Computed values

monoclinic zirconia [P2₁/c, No. 14], pair made of interstitial F and interstitial H, charge -1, spin 1/2, about C1 symmetry, nucleus: Zr with 7 O at 2.06 to 2.28 Å, 3.34 Å from the atom with the most spin
functional: r²SCAN on HSE06 geometries
remark: hardly checked against measurements for such a metal; this charge is never the stable one; much of the isotropic part may be the PAW potential's error; the isotropic part is numerically unsure by about 3 MHz; the orbital term is left out, and may be large; the isotropic part lacks core polarization; in a test radical the isotropic part was over 25% off the all-electron value
isotropic ⁹¹Zr HFCC: 7.52 MHz